Q: What does DFT (PBEsol) give for CrAg7 (space group Fm-3m)?
A: The density of states within about 0.4 eV of the Fermi level is 0.306 states/eV per atom, the spin polarisation near the Fermi level is -9.19 % and the largest spin moment on one atom is 3.915 μB.

Q: What does r2SCAN meta-GGA give for Ca substituting for Mg in MgSc3Ir2 (space group P4/mmm) (1 in 4)?
A: The substitution energy is 0.73 eV.

Q: What does r2SCAN+D3(BJ) give for a free-standing 2D crystal of monoclinic 1T'-tungsten telluride (3 layers)?
A: The cleavage energy is 0.44 J/m2.

Q: What does r2SCAN+SOC give for the (100) orthorhombic palladium selenide Pd3Se surface (space group #63) (11.5 Å film)?
A: The work function is 4.20 eV.

Task: estimate the r2SCAN+D3(BJ)-ATM result for the (10-10) surface of Cs5CuAs2 (space group R-3m) (7.1 Å film) (remark: doubtful: it includes the strain energy of another functional's geometry).
Answer: surface energy 0.30 J/m2

Q: What does EAM (force field) give for the (11-20) surface plane of hexagonal MgTi5 intermetallic (space group #187) (7.3 Å film)?
A: The surface energy is 1.32 J/m2.

Task: estimate the r2SCAN+SOC result for a neutral Te vacancy (site 1 of 4) in TiMo3Te8 (space group P-6m2) (36-atom cell).
Answer: density of states within about 0.4 eV of the Fermi level 0.338 states/eV per atom

Task: estimate the MACE-MPA-0 (machine-learned potential) result for tetragonal V5W2Cr intermetallic (space group #139).
Answer: shear modulus (Hill average) 60.42 GPa, Young's modulus (Hill average) 167.8 GPa, elastic constant C11 331.1 GPa, elastic constant C12 246.5 GPa, elastic constant C13 179.6 GPa and elastic constant C33 378.3 GPa